Calculated properties

Compound	Space group	System	Method	Calculated ε(lowest unoccupied) − ε(highest occupied) [eV]
B₃Al₃P₅As	Pmm2, no. 25	neutral P vacancy defect (site 2 of 3), periodic cell with 24 atoms	r2SCAN meta-GGA	0.000